First-principles data

* trigonal MoCrN2 in P-3m1, -3% biaxial strain in the (10-10) plane: DFT-PBE (remark: doubtful) volume 8.8 Å³ per atom
* monoclinic Zn2CdMgTe4 in Cm: PBE+D3(BJ) volume 30.7 Å³ per atom